Computed values

Task: estimate the r²SCAN result for Li2MgGe3 [P2/m].
Answer: formation energy -0.17 eV per atom

Q: What does HSE give for TlZnGaSe4 [I-4]?
A: The calculated band gap is 1.40 eV.

Task: estimate the r²SCAN+rVV10 result for NaGe2Si4 [Cmcm].
Answer: spin polarisation of the current, negative for the minority spin 0.0 %, root-mean-square Fermi velocity 6.50 10⁵ m/s, lowest plasma frequency of any direction 2.30 eV, resistivity times mean free path 23.7 10⁻¹⁶ Ω m², resistivity times mean free path, along the best axis 13.1 10⁻¹⁶ Ω m² and resistivity times mean free path, along the worst axis 45.1 10⁻¹⁶ Ω m²

Q: What does r²SCAN+rVV10 give for Y5GeSi2 [Cmcm]?
A: The highest plasma frequency is 1.73 eV and the ratio of the highest to the middle plasma frequency is 1.0.